Computed values

At the DFT-HSE06 level, a H interstitial defect complexed with a N interstitial in wurtzite GaN [P6_3mc] (charge +1, spin 1/2, about C1 symmetry, nucleus: N with 1 H at 1.03 Å, 1 N at 1.34 Å and 2 Ga at 1.97 to 1.99 Å, part of the defect, 1.34 Å from the atom with the most spin) shows a principal component of A(¹⁴N) with the smallest absolute value of -7.55 MHz, an intermediate-magnitude principal value of the ¹⁴N hyperfine tensor of -8.44 MHz, a ¹⁴N HFC tensor principal value of greatest magnitude of 25.4 MHz and a core spin-polarisation contribution to the ¹⁴N Fermi contact term of -10.2 MHz.